Simulation summary

Si(110) with adsorbed H covering the rest of the surface, band of the Si-N stretch of NH2 bonded to Si (one mode per cell) at the reacting site after the step NH3(g) → NH2* + H* (at two bonded surface atoms (bare Si and bare Si)), 1.3 nm² cell
functional: DFT (PBEsol)
remark: not checked against measurements; the product may have lower forms
per-cell infrared absorption intensity for light polarized normal to the surface: 6.4 km/mol

reaction H2* → 2 H* on Si-terminated Mo3Si(110) precovered with 17.7 H per nm², 1.35 nm² cell
functional: rev-vdW-DF2
remark: the layer rearranges into a higher form than its reference, and a lower one may exist; the search may have missed a lower arrangement of the layer
H–H separation in the transition state of the bond undergoing scission: 1.70 Å
modulus of the imaginary harmonic frequency of the transition structure on a rigid slab: 365 cm⁻¹
net adsorbate charge at the transition state from Bader analysis: -0.56 e
E_ZPE(TS) − E_ZPE(IS): -0.09 eV

α-quartz germanium(IV) oxide, N incorporated on the O sublattice neighboring Y incorporated on the Ge sublattice, charge +1, spin 1/2, about C1 symmetry
functional: DD-PBE0 on HSE06 geometries
remark: a lower, rearranged state exists
total spin-up minus spin-down population of the Ge atoms: 0.00 electrons
total spin-up minus spin-down population of the N atoms: 0.70 electrons
total spin-up minus spin-down population of the O atoms: 0.29 electrons
total spin-up minus spin-down population of the Y atoms: 0.00 electrons

amorphous indium-zinc oxide (2:1 In:Zn), O atom (neighbours In at 2.08 Å (which has 6 O), In at 2.10 Å (5 O), In at 2.14 Å (5 O); 2.88 Å from the defect) at an O vacancy (charge 0; the missing O was bonded to 3 In; nearest metals In at 1.6 Å, In at 2.0 Å, In at 2.3 Å, In at 3.6 Å and In at 3.6 Å), 1 eV broadening, energy scale calibrated to ZnO's measured peak
functional: LAK with a full core hole on r2SCAN geometries
remark: such values missed their lab check; a learned potential made the glass; it may ionize in a larger cell
photon energy at which the O K-edge absorption cross section first reaches 0.25 Mb: 530.83 eV
normalized first moment of the O K-edge XAS spectrum over 528–548 eV: 538.12 eV
O K-edge XAS peak position (1st of 3 peaks): 532.3 eV
O K-edge absorption peak energy (2nd of 3 peaks): 536.1 eV
photon energy at the 3rd of 3 O K-edge absorption maxima: 539.1 eV

the reaction Al(CH3CH(CH2)CH3)2* → Al(CH3CH(CH2)CH3)* + CH3CH(CH2)CH3* on Al-terminated NiAl(100)
functional: harmonic transition-state theory on optB88-vdW//rev-vdW-DF2
remark: the same calculation in rev-vdW-DF2 missed its lab check on barriers; the saddle has no imaginary mode on a rigid slab; the barrier may be too low, as DFT didn't follow the whole path
log₁₀ of the forward rate constant k_f (s⁻¹) at 200 °C: 11.1
log₁₀ of the forward rate constant k_f (s⁻¹) at 300 °C: 11.4
log₁₀ of the forward rate constant k_f (s⁻¹) at 400 °C: 11.6
log10 of the site-normalized backward rate constant in s⁻¹ at unit coverages, 300 °C: 3.6

reaction Co(Cp)* + H* → Co* + CpH* on Co/Si-terminated CoSi2(110)
functional: harmonic transition-state theory on rev-vdW-DF2
remark: this method missed its lab check on barriers; the saddle is only one stage's, and another may be higher; DFT didn't follow the whole path
log10 of the forward rate constant in site⁻¹ s⁻¹ at 200 °C and unit coverages: 4.6
log10 of the forward rate constant in site⁻¹ s⁻¹ at 300 °C and unit coverages: 6.3
log10 of the forward rate constant in site⁻¹ s⁻¹ at 400 °C and unit coverages: 7.5
log10 of the site-normalized backward rate constant in s⁻¹ at unit coverages, 300 °C: 2.0

amorphous In-Ga-Zn oxide (In:Ga:Zn = 2:1:3), Zn atom (with a share of the trapped electrons; neighbours O at 1.95 and 2.04 Å; H at 1.74 Å; nearest metal In at 2.57 Å; 1.15 Å from the defect) at an O vacancy holding one H (charge -1; as H on metal; the missing O was bonded to 1 In and 2 Zn; nearest metals Zn at 1.2 Å, In at 1.8 Å, Zn at 2.0 Å, Zn at 3.2 Å and Zn at 3.3 Å)
functional: r2SCAN meta-GGA
remark: such values missed their lab check; a learned potential made the glass; it may ionize in a larger cell; metals trap two of the electrons, and in HSE06 such forms are almost never as stable as charge +1
⁶⁷Zn quadrupole coupling C_Q (eQV_zz/h): -17.1 MHz
EFG tensor asymmetry: 0.27

Ge(100)-(2×1), with one OH and one H on each dimer, and every OH on the same side of the row, band of the C-C stretch of CH3 bonded to C (mixed with the N-C stretch of CH3 bonded to N; N-C stretch of CH2 bonded to C and N; the 2nd highest in wavenumber of 3 such; one mode per cell) at the reacting site after the step O-H* + Hf(NEtMe)4 → O-Hf(NEtMe)3* + HNEtMe, 1.3 nm² cell
functional: rev-vdW-DF2
remark: the product may have lower forms
harmonic vibrational frequency: 978 cm⁻¹

substrate-free HfO₂ film 6 cation layers thick, cut parallel to the (010) plane of the non-polar Pbcn crystal, indexed on a 4.9 × 5.7 × 5.2 Å cell, with 2 H2O taken up on each face per 25 Å² cell
functional: r2SCAN+rVV10
remark: not checked against measurements; it may have no barrier to the lower form; sensitive to the arrangement of H; only metastable
(d_1,2 − d_bulk)/d_bulk for cation planes numbered from the face with higher E_vac: 1.2 %
(d_2,3 − d_bulk)/d_bulk for cation planes numbered from the face with higher E_vac: 0.4 %
(d_3,4 − d_bulk)/d_bulk for cation planes numbered from the face with higher E_vac: 0.2 %
(d_4,5 − d_bulk)/d_bulk for cation planes numbered from the face with higher E_vac: 0.4 %
(d_5,6 − d_bulk)/d_bulk for cation planes numbered from the face with higher E_vac: 1.2 %

amorphous In-Ga-Zn oxide (In:Ga:Zn = 1:4:1), 102 O atoms, defect-free, quenched sample 7
functional: r2SCAN with semicore states
remark: such values missed their lab check; a learned potential made the glass
mean absolute ¹⁷O quadrupolar coupling constant C_Q over all sites: 4.31 MHz
mean abs(C_Q) of ¹⁷O (3 sites, O–metal CN = 2): 5.59 MHz
mean abs(C_Q) of ¹⁷O (67 sites, O–metal CN = 3): 5.07 MHz
mean abs(C_Q) of ¹⁷O (32 sites, O–metal CN = 4): 2.59 MHz

titanium(III) nitride (#225), open step (edge ∥ [11-2]) on the (111) surface (Ti termination), unreconstructed, one layer high, from the vicinal (243) surface with terraces 8.9 Å wide, lowest-energy edge termination in PBEsol at midway chemical potentials, whose least coordinated atom is Ti with 3 neighbours, with 1 more N atom per period than the crystal and its terraces would have, for the N atom with 4 neighbours within 2.53 Å
functional: DFT (PBEsol)
displacement u_⊥ from the bulk lattice site (normal to the vicinal plane, positive outwards): -0.04 Å
average bond length change relative to bulk: -4.0 %

gaseous Ti(CH3S)F3
functional: ωB97X-D3(BJ)
μ: 2.24 D

H interstitial near the interfaces of Hf₀.₅Zr₀.₅O₂ on SiO₂ on Si(001), 1.3 Å into the amorphous SiO2 from interface 1, the upper (001) face of Si against SiO2, bonded to 1 Si at charge +1, bonded to 1 Si at charge -1, Fermi level at the VBM of Si, against H2 molecules
functional: r2SCAN meta-GGA
remark: one site in one model; its rebonding leaves an atom further out short of a bond; not checked against measurements
formation energy, charge state 0: 1.05 eV

3C-SiC (F-43m), Ni on Si's site, 3C polytype, charge +1, spin 1/2, about C3v symmetry, nucleus: Si with 4 C at 1.88 to 1.89 Å, 3.07 Å from the atom with the most spin, mean of 3 alike
functional: r2SCAN on HSE06 geometries
remark: the isotropic part lacks core polarization
²⁹Si isotropic hf coupling (A_xx + A_yy + A_zz)/3: 14.4 MHz
A_dip(²⁹Si) (A∥ = A_iso + 2A_dip): -0.04 MHz

GaAl3P4 (P-43m), interstitial Ag, an ordered alloy, with the pure elements as reservoirs
functional: rev-vdW-DF2 with HSE06 band edges
remark: a lower state may be missing; not checked against measurements
formation energy with the Fermi level at midgap: 2.11 eV
thermodynamically stable charge state at E_F = E_VBM + E_g/2: 1 e

reaction [Ge(OH)₄] + C₆H₆O₃ ⇌ [Ge(C₆H₅O₃)(OH)₃(H₂O)] in aqueous solution, ligand, in any protonation state: maltolate
functional: ωB97M-V/C-PCM//B3LYP-D4 with no outer waters
remark: not checked against measurements, and ωB97M-V/SMD's mean absolute error on binding constants is 9.3 log units
logarithm of the equilibrium constant (log_10 K) at 25 °C: -0.8

rhodium monosilicide (#62), Ca diffusion by exchange with a vacancy, on Si's site, paired with a vacancy of Si, axes b < a < c
functional: r2SCAN meta-GGA
Bader charge on Ca at the saddle point: 1.24 e
magnetic moment of Ca at the transition state: 0 μ_B
relaxation volume at the saddle point: 10.9 Å³
minimum Ca-Rh distance at the transition state: 2.59 Å
minimum Ca-Si distance at the transition state: 2.81 Å

Ge_P-doped InAlP₂ (P-4m2) at 6.25% site fraction, 1.4×10²¹ Ge/cm³, ordered alloy, periodic array of neutral dopants, at the undoped r2SCAN lattice, no spin-orbit coupling
functional: r2SCAN meta-GGA
remark: the same calculation in HSE06 missed its lab check
calculated ΔE_g (undoped host, same hole density, jellium background): 0.054 eV
m*_h,opt of the undoped host at matched carrier density with jellium compensation: 0.702 mₑ
unscreened plasma energy of the undoped host at the same hole concentration with a jellium background: 1.63 eV

AlN(0001) with 3/4 ML of F (1 ML = one per top-layer Al atom), Al atom (bonded to 3 Cl, and to 2 F of the surface) of intact adsorbed AlCl3, coverage 1.00 per nm²
functional: r2SCAN on r2SCAN+rVV10 geometries
remark: the slab has an unscreened polarization field; partly dissociated, with a bond stretched by over 18%; at best metastable, as a reacted form is lower; a bond of the surface opens
Al Bader charge (ground state): 2.46 e
q_Bader(Al) with the core hole (hole charge included): 2.72 e
core-hole-induced increase in the adsorbate's Bader electron count (overestimates CT): 0.22

Si–N bond cleavage in water of the SiON model cluster Si(OSiH₃)(NH₂)₂–NHSiH₃ by two equivalents of HF, 3 further explicit waters, etchant at 1 mol/L, its parts already together, associative path
functional: r2SCAN-D4/SMD//B3LYP-D4
remark: this method missed its lab check
Gibbs free energy change from the separated reactants to the product complex at 25 °C: -141.2 kJ mol⁻¹

reaction Ru(chd)(CO)3* → Ru(cyclo[CH2CHCHCHCHCH])(CO)3* + H* on Ru(10-15), chd: 1,3-cyclohexadiene
functional: rev-vdW-DF2
remark: this method puts whole depositions too far uphill; an adsorbate's ring lies on the surface, and has nearly left its metal
Δ_rE for separately adsorbed species: -0.85 eV

an extra In atom in amorphous Ta3N5, charge +3, Fermi level at mid-gap, mean over cells' lowest sites
functional: r2SCAN+rVV10 on r2SCAN geometries
remark: not checked against measurements; a learned potential made the glass
E_sol (ref. bulk In): -1.68 eV
solution energy (atomic In reference): -4.32 eV

ZrCl₄ at the α-quartz SiO₂(0001) surface, F density 9.7 per nm², coverage 0.70 per nm², intact
functional: r2SCAN+rVV10
sum of the net atomic Bader charges over the adsorbate: 0.03 e
E_vac(after adsorption) − E_vac(before adsorption): 0.31 eV

initially bare Mo(110), then modified (added N: 14.3 per nm²), recoil ejection of N from the surface, kick along the outward normal to the N atom, which has 2 N-Mo bonds to the surface and is outermost, 0.84 nm² cell at 0 K
functional: r2SCAN molecular dynamics
remark: not checked against measurements
estimated asymptotic outward kinetic energy of N for an initial recoil energy of 8.372 eV: 0.61 eV
estimated asymptotic outward kinetic energy of N for an initial recoil energy of 9.88 eV: 2.45 eV

α-Al2O3 (R-3c), Ge on Al's site next to Ge on Al's site, charge -1, spin 1/2, about C1 symmetry, nucleus: O with 3 Al at 1.83 to 1.94 Å and 1 Ge at 2.05 Å, 2.05 Å from the atom with the most spin
functional: PBEsol on HSE06 geometries
remark: this charge is never the stable one
¹⁷O hyperfine coupling (A_xx + A_yy + A_zz)/3: -116 MHz
uniaxial hyperfine constant b of the oxygen-17 nucleus (A∥ = a + 2b): -19.1 MHz
¹⁷O nuclear quadrupole coupling e²Qq/h: 2.24 MHz
net spin within the atom's Voronoi cell: 0.123 electrons

ZrC (Fm-3m), dissolved Ni, rich limits set by the pure elements or spontaneous vacancies, ignoring other compounds
functional: PBEsol on r2SCAN geometries
remark: the same calculation in r2SCAN missed its lab check
equilibrium E_a for C-vacancy-assisted diffusion from the ground-state site, Zr-rich: 2.42 eV
activation energy for C-vacancy-mediated diffusion at equilibrium under C-rich conditions, referenced to the most stable site: 3.39 eV

a single Ni adatom on Ni(111) under 3% of biaxial compression
functional: r2SCAN+rVV10
remark: this method missed its lab check on metal adatoms
ΔE_ads from the free atom (negative = exothermic): -3.579 eV

zinc blende indium monophosphide, Se incorporated on the P sublattice neighboring a H interstitial defect, charge 0, C3v symmetry, local vibrational mode: the 2nd highest of 2 found about its light atoms, a bend or wag of H across its bond to In, 2-fold degenerate
functional: r2SCAN meta-GGA
harmonic frequency shift on replacing the defect's hydrogen with deuterium: -194.8 cm⁻¹
ratio of harmonic wavenumbers before and after replacing the H atom in the defect with deuterium: 1.384

zinc-blende AlP (F-43m), Cr on Al's site, charge +1, 2 unpaired electrons
functional: r2SCAN meta-GGA
diagonal element of the isotropic on-site force-constant matrix of Cr: 13.1 eV/Å²

Nb-substituted TaSi₂(10-12) (Si-terminated, one Si → Nb, site depth 0.4 Å)
functional: RPBE on rescaled rev-vdW-DF2 geometries
remark: the same calculation in rev-vdW-DF2 missed its lab check on pure metals
energy to replace one silicon atom with niobium using the elemental solids as reservoirs: 1.51 eV
segregation energy relative to the equivalent site 4.2 Å below the surface (negative if this site is favored): -0.29 eV

H/Si₀.₅Ge₀.₅(100)-(2×1) with two H per dimer (one on each atom), band of the N-C stretch of CH3 bonded to N (mixed with the C-C stretch of CH3 bonded to C; 3 modes per cell) at the reacting site after the step Si-H* + Hf(NEtMe)4 → Si-Hf(NEtMe)3* + HNEtMe, 1.2 nm² cell
functional: rev-vdW-DF2
remark: not checked against measurements; one random arrangement of the alloy; the product may have lower forms
per-cell infrared absorption intensity for light polarized normal to the surface: 9.0 km/mol

amorphous In-Zn oxide (In:Zn = 5:1), O atom (bonded to 3 In at 2.10 to 2.15 Å), defect-free, quenched sample 7
functional: LAK on r2SCAN geometries
remark: such values missed their lab check; a learned potential made the glass
¹⁷O quadrupolar coupling constant C_Q: 2.56 MHz